Q: What does PBEsol+DMFT give for Ba2NiF6 (space group I4/mmm)?
A: The maximum long-time d-shell magnetic moment in the paramagnetic phase is 1.927 μB and the largest instantaneous d-shell magnetic moment is 1.945 μB.